First-principles data

Within DFT-LDA, ordered Ga1.5Al0.5NSb (R3m, no. 160) is found to have a density of states within about 0.2 eV of the Fermi energy of 0.309 states/eV per atom.
Within r²SCAN+SOC, BaSr2ZrAl2O9 (P-3m1, no. 164) is found to have an average volume per atom of 12.3 A^3/atom.